Simulation summary

InN$_3$ScY (space group P3m1, trigonal) | DFT-LDA | wavenumber of the lowest-lying optical phonon at the Brillouin zone centre (negative if imaginary) 107.9 cm⁻¹ | one-third of the trace of the high-frequency dielectric tensor 9.360
C$_3$NbW$_2$ (space group P$\bar{3}$m1, trigonal) | MACE-MPA-0 (machine-learned potential) | wavenumber of the lowest-lying optical phonon at the Brillouin zone centre (negative if imaginary) -56.81 cm⁻¹
Si$_2$TiW (space group P$\bar{6}$m2, hexagonal) | MACE-MPA-0 (machine-learned potential) | wavenumber of the lowest-lying optical phonon at the Brillouin zone centre (negative if imaginary) 92.21 cm⁻¹
AsCdO$_6$V (space group P$\bar{1}$, triclinic) | PET-MAD-S 1.6 (machine-learned potential) | wavenumber of the lowest-lying optical phonon at the Brillouin zone centre (negative if imaginary) 78.21 cm⁻¹
WMo (space group Cmmm), -1% biaxial strain in the (100) plane | DFT (PBEsol) | wavenumber of the lowest-lying optical phonon at the Brillouin zone centre (negative if imaginary) 145.9 cm⁻¹
BrClK$_2$ (space group R$\bar{3}$m, rhombohedral), under biaxial strain of -2% in the (0001) plane | vdW-DF2 | wavenumber of the lowest-lying optical phonon at the Brillouin zone centre (negative if imaginary) 91.52 cm⁻¹
C$_2$NbTa (space group P4/mmm, tetragonal) | PET-OMAD-S (machine-learned potential) | wavenumber of the lowest-lying optical phonon at the Brillouin zone centre (negative if imaginary) 132.1 cm⁻¹
carbon, 2D sheet, +1.6% in-plane biaxial strain | DFT (PBEsol) | wavenumber of the lowest-lying optical phonon at the Brillouin zone centre (negative if imaginary) 879.3 cm⁻¹
HfO$_8$SnTi$_2$ (space group P2, monoclinic) | MACE-MPA-0 (machine-learned potential) | wavenumber of the lowest-lying optical phonon at the Brillouin zone centre (negative if imaginary) 109.2 cm⁻¹
Ni$_3$Pb$_2$Zn$_3$ (space group Pmm2, orthorhombic) | MACE-MPA-0 (machine-learned potential) | wavenumber of the lowest-lying optical phonon at the Brillouin zone centre (negative if imaginary) 50.87 cm⁻¹
CaO$_6$TaV (space group F$\bar{4}$3m, cubic) | MACE-MPA-0+D3(BJ) (machine-learned potential) | wavenumber of the lowest-lying optical phonon at the Brillouin zone centre (negative if imaginary) -149.1 cm⁻¹
R8 Si (space group R-3), -1% biaxial strain in the (0001) plane | DFT (PBEsol) | wavenumber of the lowest-lying optical phonon at the Brillouin zone centre (negative if imaginary) 113.5 cm⁻¹
GaN$_6$Sc$_5$ (space group P$\bar{6}$m2, hexagonal) | DFT (PBEsol) | wavenumber of the lowest-lying optical phonon at the Brillouin zone centre (negative if imaginary) 126.5 cm⁻¹ | one-third of the trace of the high-frequency dielectric tensor 7.698 | direction-averaged n(0) 2.775
defect chalcopyrite zinc indium selenide, under biaxial strain of +0.75% in the (001) plane | DFT (PBEsol) | wavenumber of the lowest-lying optical phonon at the Brillouin zone centre (negative if imaginary) 65.20 cm⁻¹
HgSe$_2$Sn (space group R$\bar{3}$m, rhombohedral) | PET-OMat-S (machine-learned potential) | wavenumber of the lowest-lying optical phonon at the Brillouin zone centre (negative if imaginary) 39.96 cm⁻¹
NaCl-type barium sulfide, -1% strain applied along the [110] axis | AM05 | wavenumber of the lowest-lying optical phonon at the Brillouin zone centre (negative if imaginary) 149.0 cm⁻¹